Task: estimate the r²SCAN result for the InPt–a-Al2O3 interface (remark: a learned potential made the glass).
Answer: work function of the parted electrode 4.14 eV and unrelaxed work of separation 0.902 J/m²

Q: What does r2SCAN with HSE06 band edges give for an Au contact on GaP (001) (remark: this method failed a lab check: a barrier's change between two contacts on one III–V crystal; this method failed a lab check: a barrier's change between two nitrides or other such compounds on Si or Ge)?
A: The electron barrier is 1.35 eV and the hole barrier is 0.882 eV.
As measured, Au on GaP has a Schottky barrier for electrons of 1.3 eV (300 K, n-type, chemically etched surface, I-V) and a Schottky barrier for holes of 0.72 eV (300 K).

Q: What does r2SCAN+rVV10 with HSE06 band edges give for a tetragonal CoPt (100) contact on cubic ZnS (110) (remark: this method failed a lab check: a barrier's change between two metals on one substrate)?
A: The electron barrier is 1.46 eV and the hole barrier is 1.94 eV.

Q: What does r2SCAN+rVV10 with HSE06 band edges give for F-43m InP(110) on Pbam PbZrO3(100), fit 2?
A: The valence offset (film less substrate) is 0.677 eV and the conduction offset (film less substrate) is -1.47 eV.

Q: What does r2SCAN+rVV10 give for the orthorhombic PtGeSe (010)/cubic SrTiO3 (100) interface?
A: The work of separation is 0.514 J/m², the shortest distance across is 2.73 Å and the interface dipole is -0.0621 eV.

Q: What does r2SCAN+rVV10 with HSE06 band edges give for a trigonal PtSe2 (0001) contact on hexagonal AlN (0001)B, lattice match 3 (remark: this method failed a lab check: a barrier's change between two metals on one substrate)?
A: The electron barrier is 4.22 eV and the hole barrier is 1.42 eV.

Task: estimate the a dielectric-dependent hybrid + spin-orbit coupling result for the LaGaO3/NaSbO3 interface on a (001) LaGaO3 substrate.
Answer: hole barrier from the first layer into the second 0.664 eV, calculated first layer's gap 5.82 eV and calculated second layer's gap 3.39 eV

Task: estimate the r2SCAN+rVV10 with HSE06 band edges result for a bct In (001) contact on trigonal La2O2S (01-11) (remark: this method failed a lab check: a barrier's change between two metals on one substrate).
Answer: electron barrier 1.37 eV and hole barrier 2.72 eV

Q: What does r2SCAN+rVV10 give for Fm-3m Ir2P(111) on Pnma PdGe(111)?
A: The work of separation is 2.85 J/m², the shortest distance across is 2.35 Å and the contact potential is 0.352 eV.

Task: estimate the r2SCAN+rVV10 with HSE06 band edges result for the rhombohedral Ga2O3 (01-12)/tetragonal Si3Ge (112) [diamond structure (110)] heterointerface.
Answer: valence offset (film less substrate) -3.78 eV and conduction offset (film less substrate) 0.0270 eV

Q: What does r2SCAN+rVV10 with HSE06 band edges give for the cubic SrF2 (110)/cubic KCl (100) heterointerface?
A: The valence offset (film less substrate) is -2.10 eV and the conduction offset (film less substrate) is 0.373 eV.

Task: estimate the r2SCAN with hybrid band edges result for a-Mg2Ta2O7 on GaN (remark: a learned potential made the glass).
Answer: hole barrier 1.47 eV